Calculated properties

BaSr$_{2}$Y$_{6}$O$_{12}$ (space group P-6) | r²SCAN | Pugh's ratio B/G: 1.88 | speed of sound (longitudinal): 6.19 km s⁻¹ | transverse wave speed c$_{T}$: 3.45 km s⁻¹ | average speed of sound: 3.84 km s⁻¹ | Debye characteristic temperature: 464 K | minimum phonon thermal conductivity: 1.2 W/m·K
Hf$_{6}$GeSb$_{2}$ (space group P-62m) | r²SCAN (remark: metallic, and in good metals electrons carry most of the heat) | Pugh's ratio B/G: 2.03 | speed of sound (longitudinal): 4.24 km s⁻¹ | transverse wave speed c$_{T}$: 2.31 km s⁻¹ | average speed of sound: 2.58 km s⁻¹ | Debye characteristic temperature: 278 K | minimum phonon thermal conductivity: 0.65 W/m·K
PdO$_{2}$ (space group P-3m1) | r2SCAN+rVV10 | Pugh's ratio B/G: 1.58 | speed of sound (longitudinal): 4.77 km s⁻¹ | transverse wave speed c$_{T}$: 2.79 km s⁻¹ | average speed of sound: 3.10 km s⁻¹ | Debye characteristic temperature: 413 K | minimum phonon thermal conductivity: 1.2 W/m·K
HfMn$_{6}$Si$_{6}$ (space group P6/mmm) | r²SCAN (remark: metallic, and in good metals electrons carry most of the heat) | Pugh's ratio B/G: 1.33 | speed of sound (longitudinal): 7.27 km s⁻¹ | transverse wave speed c$_{T}$: 4.46 km s⁻¹ | average speed of sound: 4.92 km s⁻¹ | Debye characteristic temperature: 625 K | minimum phonon thermal conductivity: 1.6 W/m·K